{"formula": "Al at the Σ7(321)[1̄11] symmetric tilt GB in fcc Ir", "case": "substituted for Ir, areal solute concentration 3.62 atoms/nm²", "xc": "r2SCAN", "remark": "the solute changed the boundary's structure", "shortest Al-Ir distance [Å]": 2.46, "Bader charge of the Al solute [e]": 2.23, "expansion normal to the boundary, relative to the clean one [Å]": 0.00}
{"formula": "the aqueous cleavage of the In-P bond of InCl2(H2O)-PH2 (a cluster model of InP) by water", "case": "3 further explicit waters, in pure water, hydrolysis", "xc": "ωB97M-V/SMD//B3LYP-D4", "remark": "this method missed its lab check; includes the metal's uptake of water; the metal may hold too few waters", "Gibbs energy of the product complex relative to the separated reactants (25 °C) [kJ/mol]": 25.8}
{"formula": "fluorinated (101̄0) facet of wurtzite-phase ZnO carrying 11.9 F per square nanometre", "case": "ligand transfer F* + Al(CH3)3 → CH3* + AlF(CH3)2, which hands CH3 to a top Zn atom (originally bonded to 4 F and 1 O; already with 1 CH3 in place of as many F; already 4.5 Å from its original site), in-plane supercell area: 1.34 nm2", "xc": "r²SCAN+rVV10", "remark": "not checked against measurements; the surface is metastable, as it has a lower form", "energy of the most strongly bound state found (relative to the separated reactants) [eV]": -2.32, "reaction energy (from the most strongly bound state found to the separated products) [eV]": 1.95}
{"formula": "amorphous In-Ga-Zn oxide (In:Ga:Zn = 2:3:1)", "case": "H atom (neighbours Ga at 1.62 Å (which has 3 O), Ga at 1.98 Å (4 O); nearest O at 2.58 and 2.62 Å) at an O vacancy holding one H (charge 0; as H on metal; the missing O was bonded to 1 In and 2 Ga; nearest metals Ga at 1.8 Å, Ga at 2.0 Å, In at 2.5 Å, In at 2.6 Å and Ga at 3.5 Å)", "xc": "LAK on r²SCAN geometries", "remark": "a learned potential made the glass; it may ionize in a larger cell; this form is never the stable one in HSE06", "net s spin on the atom (in its PAW sphere) [electrons]": 0.004}
{"formula": "h-BN", "sg": "P63/mmc", "case": "Mg on B's site next to O on N's site, at the measured lattice, charge -1, spin 1/2, about Cs symmetry, nucleus: N with 3 B at 1.43 to 1.45 Å, 4.11 Å from the atom with the most spin, mean of 2 alike", "xc": "DD-PBE0 on HSE06 geometries", "isotropic ¹⁴N hyperfine coupling a [MHz]": 0.66, "axial ¹⁴N hyperfine coupling b (A∥ = a + 2b) [MHz]": 0.13, "quadrupole coupling eQVzz/h of ¹⁴N [MHz]": 0.21, "net spin on the atom (in its Voronoi cell) [electrons]": 0.002}
{"formula": "ZrO₂:Ba (Pca2₁, 6.25% cation-site substitution, 3.12% of O sites vacant for charge balance)", "case": "(111) film, in-plane biaxial strain 0%, a single quasi-random Zr₃₀Ba₂O₆₂ configuration, best (lowest) unconstrained path found for reversing P in 32 f.u.", "xc": "r²SCAN+rVV10", "volume per cation site (at the transition state) [Å³]": 34.41, "calculated band gap (at the transition state) [eV]": 4.14}
{"formula": "amorphous In-Ga-Zn oxide (In:Ga:Zn = 1:1:2)", "case": "O atom (neighbours Zn at 1.83 Å (which has 4 O), Zn at 1.90 Å (4 O), In at 2.04 Å (5 O)), defect-free, quenched sample 6, 1 eV broadening, energy scale calibrated to ZnO's measured peak", "xc": "LAK with a full core hole on r²SCAN geometries", "remark": "not checked against measurements; a learned potential made the glass", "peak cross-section of the O K-edge absorption (1st of 2 peaks) [Mb]": 1.13, "peak cross-section of the O K-edge absorption (2nd of 2 peaks) [Mb]": 0.38}
{"formula": "bilayer of boron phosphide on MoSSe (S-Mo-Se from the bottom) sliding from AbA Ba to AbA Cb stacking", "case": "sites labeled bottom to top, uppercase for anions and lowercase for cations, strained to the same lattice parameter", "xc": "r²SCAN+rVV10", "remark": "not checked against measurements", "lattice constant [Å]": 3.216, "biaxial strain of the MoSSe (S-Mo-Se from the bottom) layer [%]": -0.62, "magnitude of the electrostatic potential step across a lone MoSSe layer on this lattice [V]": 0.747, "biaxial strain of the boron phosphide layer [%]": 0.53, "change in the electrostatic potential step (vacuum above minus below) [mV]": 86.8, "switchable 2D polarization (half the magnitude of the change in the vertical dipole per area) [pC/m]": 0.384}